* bare Cu(111), reaction [C4H9O3P]H* + Hf(NMe2)4 → [C4H9O3P]Hf(NMe2)3* + HNMe2 (Hf(NMe2)4 = tetrakis(dimethylamido)hafnium) at a full inhibitor layer of butylphosphonic acid (bound by BuPO3H2 → PC4H10O3* + ½ H2; 5.4 per nm²), less one molecule per cell,, 1.48 nm² cell, gas at 10 Pa: transition-state theory on rev-vdW-DF2//r²SCAN+rVV10 (remark: not checked against measurements; the reference layer relaxed to a lower form; with estimated vibrations) k_B T² d ln k/dT for the reaction from the adsorbed state at 250 °C 1.62 eV, log10 of the rate constant from the adsorbed state in s⁻¹ at 250 °C -5.7, log10 of the reverse rate constant in s⁻¹ at 250 °C 12.9, log10 of the reaction probability per surface collision at 250 °C -21.4